Calculated properties

elementary step C$_2$H$_6$* + * → C$_2$H$_5$* + H* on Cu(111) by harmonic transition-state theory on RPBE//rev-vdW-DF2 (remark: the reactant is unbound in this method, so this means little) → log₁₀ of the forward rate constant k$_f$ (s⁻¹) at 200 °C -6.1, log₁₀ of the forward rate constant k$_f$ (s⁻¹) at 300 °C -3.1, log₁₀ of the forward rate constant k$_f$ (s⁻¹) at 400 °C -1.0
reaction chain-C6* → 2 CCC* on Al-terminated γ-TiAl(110), chain-C6: a chain of bare carbon atoms by harmonic transition-state theory on r2SCAN+rVV10//rev-vdW-DF2 (remark: the same calculation in rev-vdW-DF2 missed its lab check on barriers; the slab's lower magnetic state isn't used) → log₁₀ of the forward rate constant k$_f$ (s⁻¹) at 200 °C -1.3, log₁₀ of the forward rate constant k$_f$ (s⁻¹) at 300 °C 1.4, log₁₀ of the forward rate constant k$_f$ (s⁻¹) at 400 °C 3.2, log10 of the reverse rate constant in s⁻¹ at 300 °C, per site at unit coverages -5.4
reaction Ru(Me-amd)2(CO)2* → Ru(Me-amd)(CO)2* + Me-amd* on Ru(10-11), Me-amd: N,N'-dimethylacetamidinate by harmonic transition-state theory on RPBE//rev-vdW-DF2 (remark: a lower path, on which other bonds change too, may exist) → log₁₀ of the forward rate constant k$_f$ (s⁻¹) at 200 °C 11.5, log₁₀ of the forward rate constant k$_f$ (s⁻¹) at 300 °C 11.8, log₁₀ of the forward rate constant k$_f$ (s⁻¹) at 400 °C 12.0, log10 of the reverse rate constant in s⁻¹ at 300 °C, per site at unit coverages -1.3, log10 of the reaction probability per gas-surface collision at 300 °C -1.7
the reaction Mo(CH2CHCH2)2* → Mo(CH2CHCH2)* + CH2CHCH2* on Mo(110) by harmonic transition-state theory on optB88-vdW//rev-vdW-DF2 (remark: the same calculation in rev-vdW-DF2 missed its lab check on barriers) → log₁₀ of the forward rate constant k$_f$ (s⁻¹) at 200 °C 3.5, log₁₀ of the forward rate constant k$_f$ (s⁻¹) at 300 °C 5.2, log₁₀ of the forward rate constant k$_f$ (s⁻¹) at 400 °C 6.4, log10 of the reverse rate constant in s⁻¹ at 300 °C, per site at unit coverages 7.6
SiHCl* → SiCl* + H* on Ni/Si-terminated NiSi(111) by harmonic transition-state theory on rev-vdW-DF2 (remark: this method missed its lab check on barriers; the saddle is mainly another motion than the bond's breaking) → log₁₀ of the forward rate constant k$_f$ (s⁻¹) at 200 °C 9.7, log₁₀ of the forward rate constant k$_f$ (s⁻¹) at 300 °C 10.2, log₁₀ of the forward rate constant k$_f$ (s⁻¹) at 400 °C 10.5, log10 of the reverse rate constant in s⁻¹ at 300 °C, per site at unit coverages 3.0
reaction Ti(N(CH3)2)2(NH2)* → Ti(HN(CH3)2)(N(CH3)2)(NH)* on N/Ti-terminated TiN(100) by harmonic transition-state theory on RPBE//rev-vdW-DF2 → log₁₀ of the forward rate constant k$_f$ (s⁻¹) at 200 °C 2.3, log₁₀ of the forward rate constant k$_f$ (s⁻¹) at 300 °C 4.2, log₁₀ of the forward rate constant k$_f$ (s⁻¹) at 400 °C 5.6, lg(k$_{rev}$/s⁻¹) at 300 °C 8.2
the reaction MoBr* → Mo* + Br* on Mo/N-terminated β-Mo2N(001) by harmonic transition-state theory on optB88-vdW//rev-vdW-DF2 (remark: the same calculation in rev-vdW-DF2 missed its lab check on barriers) → log₁₀ of the forward rate constant k$_f$ (s⁻¹) at 200 °C 8.8, log₁₀ of the forward rate constant k$_f$ (s⁻¹) at 300 °C 9.5, log₁₀ of the forward rate constant k$_f$ (s⁻¹) at 400 °C 9.9, log10 of the reverse rate constant in s⁻¹ at 300 °C, per site at unit coverages 10.7
surface reaction IrCl(CO)$_3$(ads) + SiH$_3$(ads) → Ir(CO)$_3$(ads) + SiH$_3$Cl(ads) on Si-terminated IrSi(011) (lattice parameters b < a < c) by harmonic transition-state theory on optB88-vdW//rev-vdW-DF2 (remark: the same calculation in rev-vdW-DF2 missed its lab check on barriers; only an estimate, as no saddle converged; further bonds break past the saddle) → log10 of the forward rate constant in site⁻¹ s⁻¹ at 200 °C and unit coverages 2.6, log10 of the forward rate constant in site⁻¹ s⁻¹ at 300 °C and unit coverages 4.3, log10 of the forward rate constant in site⁻¹ s⁻¹ at 400 °C and unit coverages 5.5, log10 of the reverse rate constant in s⁻¹ at 300 °C, per site at unit coverages 10.6